When LaCoAl4 (Cmcm) is calculated with r²SCAN, the shear modulus is 63 GPa and the Young's modulus is 152 GPa. When CaLa2GeO6 (R-3) is calculated with r2SCAN+rVV10, the shear modulus is 57 GPa and the Young's modulus is 151 GPa.